[r2SCAN+rVV10] a-SiN:H with 20 at.% H (Si₄₄N₆₂H₂₆ model), reaction Si-N + H2 → Si-H + H-N of one molecule with one Si-N bond, at one 1.75 Å bond picked for a low transition state, with the attacked Si bonded to 4 N, and the leaving N to 3 Si at angles of 116° and 133° to the bond, before the molecule comes (remark: the glass is a bond-switching model): q_Bader(attacked Si) = 3.05 e, Bader charge of the leaving nitrogen = -2.28 e
[ωB97M-V/SMD//B3LYP-D4] TS3 for Ge–Si bond cleavage in Ge(SiH₃)(OH)₂-SiH₃ (SiGe cluster model) by aqueous OH⁻, 3 further explicit waters, etchant at 1 mol/L, associative path; at this point: H transfer: intrinsic atomic orbital partial charge on the central germanium atom = 1.29 e, IAO partial charge of the leaving silicon atom = -0.01 e
[LAK on r2SCAN geometries] amorphous InGaZnO4 of low density (4.75 g/cm³), Zn atom (bonded to 3 O; 3.12 Å from the defect) at interstitial H (charge -1; as a hydroxyl; nearest metals Zn at 2.6 Å, In at 2.8 Å, In at 2.8 Å, Zn at 2.9 Å and Zn at 3.1 Å) (remark: such values missed their lab check; a learned potential made the glass; it may ionize in a larger cell; metals trap two of the electrons, and in HSE06 such forms are almost never as stable as charge +1): nuclear quadrupole coupling constant C_Q of ⁶⁷Zn = 49.1 MHz
[PBEsol + defect scattering theory] RuAl (space group Pm-3m), Ga on Ru's site (remark: not checked against measurements): Δρ0/c in the dilute limit = 6.26 μΩ cm per at.%
[r2SCAN on HSE06 geometries] sinoite (disilicon dinitride oxide), Al–vacancy complex (AlSi–VN), charge -1, spin 1/2, about C1 symmetry, nucleus: N with 3 Si at 1.70 to 1.74 Å, 1.74 Å from the atom with the most spin: ¹⁴N nuclear quadrupole coupling constant = -2.06 MHz, integrated spin magnetization in the atom's Voronoi volume = 0.049 electrons
[DFT-r2SCAN] glassy Ga₂O₃, Ga atom (neighbours O at 1.82, 1.83, 1.84 and 1.96 Å; nearest metal Ga at 2.79 Å; 2.94 Å from the defect) at interstitial H (charge 0; as unbonded H; nearest metals Ga at 2.4 Å, Ga at 2.7 Å, Ga at 2.8 Å, Ga at 2.9 Å and Ga at 3.0 Å) (remark: a learned potential made the glass; this form is never the stable one in HSE06): Ns↑ − Ns↓ in the atom's PAW sphere = -0.001 electrons, p-electron spin moment of the atom within its PAW sphere = -0.001 electrons, d component of the site-projected spin magnetisation (PAW sphere) = 0.000 electrons
[DFT-PBEsol] Σ31 (651)[-111] symmetric tilt grain boundary in bcc Fe (remark: not checked against measurements; may depend on the cell's size): work of separation into two free surfaces = 4.61 J/m^2
[DFT-r2SCAN] O vacancy with extra H and F, near the a-Al₂O₃/a-InGaZnO₄ interface, 6.4 Å into the amorphous InGaZnO4 from interface 1 (remark: one site in one model; the defect moves or rebonds away from this site; a lower structure may be missing; not checked against measurements): binding energy (positive if bound) relative to a free H atom and a free F atom (charge +2 before and after) = 7.02 eV, binding energy (positive if bound) relative to a free H atom and a free F atom (Fermi level at the VBM of amorphous InGaZnO4) = 7.02 eV, binding energy (positive if bound) relative to a free H atom and a free F atom (Fermi level at mid-gap of amorphous InGaZnO4) = 7.02 eV, binding energy (positive if bound) relative to a free H atom and a free F atom (Fermi level at the CBM of amorphous InGaZnO4) = 7.02 eV
[rev-vdW-DF2] Ni(dmap) adsorbed on Ni/Si-terminated NiSi(010) (axes b < a < c), dmap: 1-dimethylamino-2-propoxide: length of the longest C-N bond within the adsorbed species = 1.50 Å
[rev-vdW-DF2] the reaction CCHCHCHC* → CCHCCHC* + H* on Co(0001) (remark: this method missed its lab check): forward activation barrier from the adsorbed reactant = 0.98 eV
[r2SCAN on HSE06 geometries] 4H-silicon carbide (space group No. 186), Zn replacing Si (ZnSi), 4H polytype, charge 0, spin 1, on the hexagonal site of Si, about Cs symmetry, nucleus: C with 3 Si at 1.84 to 1.87 Å and 1 Zn at 2.08 Å, 3.36 Å from the atom with the most spin, mean of 2 alike: integrated spin magnetization in the atom's Voronoi volume = 0.345 electrons
[PBEsol + Boltzmann transport with a constant mean free path] ZrRhGe (space group No. 62), r2SCAN structure, axes b < a < c (remark: not checked against measurements): Δρ⊥/ρ0 (orbital, averaged over three axes, Bλ = 100 T·nm) = 1.1 %, Δρ⊥/ρ0 (orbital, averaged over three axes, Bλ = 1000 T·nm) = 30 %, longitudinal orbital magnetoresistance Δρ/ρ at Bℓ = 100 T nm, averaged over three axes = 0.47 %, longitudinal orbital magnetoresistance Δρ/ρ at Bℓ = 1000 T nm, averaged over three axes = 14 %
[DFT-HSE06] c-boron nitride, Cu interstitial defect (Cuᵢ), charge -1 (remark: from a small supercell, whose images affect the defect strongly): minimum principal value of the onsite force-constant tensor Φii of the copper atom = 21.9 eV/Å², on-site force constant of Cu along the intermediate principal axis = 24.3 eV/Å², on-site IFC of Cu (stiffest axis) = 44.3 eV/Å²
[harmonic transition-state theory on optB88-vdW//rev-vdW-DF2] F–H bond scission in adsorbed HF on Rh(111) with a F precoverage of 13.9 × 10^14 cm⁻², 1.01 nm² cell (remark: the same calculation in rev-vdW-DF2 missed its lab check on clean surfaces' barriers): common logarithm of the reaction probability per surface collision from the gas phase at 300 °C, layer blocking not included = -22.7
[r2SCAN molecular dynamics] pristine (-111) facet of m-ZrO₂, recoil ejection of O from the surface, kick along the outward normal to the O atom, which has 3 O-Zr bonds to the surface and lies 0.45 Å below the highest atom, 1.33 nm² cell at 0 K (remark: not checked against measurements): recoil ejection threshold = 10.2 eV, ratio of threshold recoil energy to frozen-atom removal energy = 1.08
[ωB97M-V/C-PCM//B3LYP-D4] aqueous cleavage of the Ti-N bond of Ti(NH2)3-NHTi(NH2)3 (a cluster model of a nitrogen-rich nitride of Ti) by water, 3 further explicit waters, in pure water, hydrolysis (remark: this method missed its lab check; the metal has fewer neighbors than in many solids, so may react far more easily than its film; the metal may hold too few waters; ωB97M-V's barriers on metals are below measured ones; forms with a further bridge, which can be much lower, were left out): ΔG‡(25 °C, largest rise from reactants or any earlier minimum) = 35.4 kJ mol⁻¹, decadic logarithm of the Eyring–Polanyi rate per bond in s⁻¹ at 25 °C in neat water = 6.6